Computed values

[transition-state theory on HSE06-D3(BJ)//r2SCAN+rVV10] amorphous SiO₂ surface with an OH density of 4.1 nm⁻², (2,4-dimethylpentadienyl)(ethylcyclopentadienyl)ruthenium adsorbed on a full inhibitor layer of bis(dimethylamino)dimethylsilane (bound by SiMe2(NMe2)2 + H* → SiC4H12N* + C2H7N; 2.1 per nm²), less one molecule per cell,, lateral cell area: 1.45 nm² (remark: not checked against measurements; one patch of a glass that a learned potential made; the reference layer relaxed to a lower form; the slab has a lower form; with estimated vibrations): activation energy of non-dissociative desorption at 250 °C (Arrhenius) = 0.85 eV, base-10 logarithm of the rate constant for desorption of the intact molecule in s⁻¹ at 150 °C = 8.7, base-10 logarithm of the rate constant for desorption of the intact molecule in s⁻¹ at 250 °C = 10.7, base-10 logarithm of the rate constant for desorption of the intact molecule in s⁻¹ at 350 °C = 12.0
[HSE06 on r2SCAN geometries] low-density amorphous structure of InGaZnO₄ at 5.53 grams per cubic centimetre, Zn atom (bonded to 4 O; 3.09 Å from the defect) at interstitial H (charge -1; as H on metal; nearest metals Zn at 1.6 Å, Zn at 1.7 Å, Zn at 2.9 Å, Zn at 3.1 Å and In at 3.3 Å) (remark: such values missed their lab check; a learned potential made the glass; usually not the lowest form at this charge): ⁶⁷Zn quadrupole coupling constant (C_Q) = 22.6 MHz